## bare GaN(10-10), surface Ga atom (bonded to 3 N, and to N of the adsorbate; 0.1 Å below the adsorbate-free surface's top heavy atom) beside intact adsorbed HNMe2, coverage 1.01 per nm²
r2SCAN ΔSCF on r2SCAN+rVV10 geometries results
remark: its lab check passed, but had no case like this
XPS chemical shift of Ga 2p3/2 from the substrate component: 0.23 eV
initial-state component of the Ga 2p3/2 binding energy shift with respect to the substrate line: 0.08 eV
relaxation contribution to the Ga 2p3/2 chemical shift with respect to the substrate peak: 0.15 eV

## Pt(111) (clean surface), Ga atom (in C2H5Ga; bonded to C, and to 3 Pt of the surface) of reacted GaEt3 (split into C2H5Ga (on Pt) and 2 × C2H5 (on Pt)), adsorbed at an areal density of 0.94/nm²
r2SCAN ΔSCF on r2SCAN+rVV10 geometries results
remark: not checked against measurements; other products may be lower
ΔBE(Ga 2p3/2) + Φ(adsorbate-free surface), relative to Ga coordinated to 3 C in gaseous GaEt3: -0.77 eV
initial-state part of the Ga 2p3/2 shift (relative to Ga bonded to 3 C in gaseous GaEt3, after adding the adsorbate-free surface's work function): 2.10 eV
final-state (screening) part of the Ga 2p3/2 shift (relative to Ga bonded to 3 C in gaseous GaEt3, after adding the adsorbate-free surface's work function): -2.87 eV

## α-cristobalite SiO2(101) surface with 4.9 single silanol groups per nm², Ga atom (in C2H6GaN; bonded to N, and to 2 O of the surface) of the adsorbed product of the step O-Ga(NMe2)2* + H → O-Ga(NMe2)* + HNMe2 (earlier: Ga(NMe2)3 monomer binds at O-H and loses NMe2 as HNMe2), adsorbed at an areal density of 0.61/nm²
r2SCAN ΔSCF on r2SCAN+rVV10 geometries results
remark: not checked against measurements; the product may have lower forms; about the mean of a spin-split line
core-level Ga 2p3/2 binding-energy shift (relative to Ga bonded to 3 N in gaseous Ga(NMe2)3): 0.75 eV
initial-state part of the Ga 2p3/2 shift (relative to Ga bonded to 3 N in gaseous Ga(NMe2)3): 1.23 eV
final-state (screening) part of the Ga 2p3/2 shift (relative to Ga bonded to 3 N in gaseous Ga(NMe2)3): -0.48 eV

## hydroxylated β-Ga2O3(010) surface with 5.8 terminal and 5.8 bridging OH groups per nm², surface Ga atom (bonded to 4 O, and to N of the adsorbate; 1.9 Å below the adsorbate-free surface's top heavy atom) beside the adsorbed product of the step O-Sn(NMe2)3* + H2O → O-Sn(NMe2)2(OH)* + HNMe2 (earlier: Sn(NMe2)4 binds at O-H and loses NMe2 as HNMe2), adsorbed at an areal density of 0.73/nm²
r2SCAN ΔSCF on r2SCAN+rVV10 geometries results
remark: its lab check passed, but had no case like this; the product may have lower forms
XPS chemical shift of Ga 2p3/2 from the substrate component: 0.05 eV
initial-state component of the Ga 2p3/2 binding energy shift with respect to the substrate line: 0.20 eV
relaxation contribution to the Ga 2p3/2 chemical shift with respect to the substrate peak: -0.15 eV

## amorphous InGaZnO4 with 6.9 OH per nm², surface Ga atom (bonded to 4 O, and to Cl of the adsorbate; 2.3 Å below the adsorbate-free surface's top heavy atom) beside the adsorbed product of the step O-H* + O-ZrCl3* → (O)2ZrCl2* + HCl (earlier: ZrCl4 binds at O-H and loses Cl as HCl), coverage 0.86 per nm²
r2SCAN ΔSCF on r2SCAN+rVV10 geometries results
remark: its lab check passed, but had no case like this; one small patch, and a learned potential made the glass; the surface is metastable, as it has a lower form; the product may have lower forms
XPS chemical shift of Ga 2p3/2 from the substrate component: 0.37 eV
initial-state component of the Ga 2p3/2 binding energy shift with respect to the substrate line: 0.23 eV
relaxation contribution to the Ga 2p3/2 chemical shift with respect to the substrate peak: 0.14 eV

## clean GaAs(110) surface, surface Ga atom (bonded to 3 As, and to N of the adsorbate; 0.2 Å below the adsorbate-free surface's top heavy atom) beside intact adsorbed HfCp(NMe2)3, adsorbed at an areal density of 0.74/nm²
r2SCAN ΔSCF on r2SCAN+rVV10 geometries results
remark: its lab check passed, but had no case like this
XPS chemical shift of Ga 2p3/2 from the substrate component: -0.11 eV
initial-state component of the Ga 2p3/2 binding energy shift with respect to the substrate line: -0.38 eV
relaxation contribution to the Ga 2p3/2 chemical shift with respect to the substrate peak: 0.27 eV

## ZrO2(-111) (monoclinic, hydroxylated, bridging OH at 4.5 nm⁻²), Ga atom (bonded to 3 C, and to O of the surface) of intact adsorbed GaEt3, adsorbed at an areal density of 0.75/nm²
PBEsol ΔSCF on r2SCAN+rVV10 geometries results
remark: not checked against measurements; a bond of the surface opens
shift in Ga 2p3/2 binding energy from Ga bonded to 3 C in gas-phase GaEt3: -2.15 eV

## bare monoclinic HfO2(-111), Ga atom (in C4H10Ga; bonded to 2 C, and to 2 O of the surface) of the adsorbed product of the step GaEt3 → GaEt2* + Et*, coverage 0.76 per nm²
HSE06 ΔSCF on r2SCAN+rVV10 geometries results
remark: not checked against measurements; the product may have lower forms
shift in Ga 2p3/2 binding energy from Ga bonded to 3 C in gas-phase GaEt3: -0.71 eV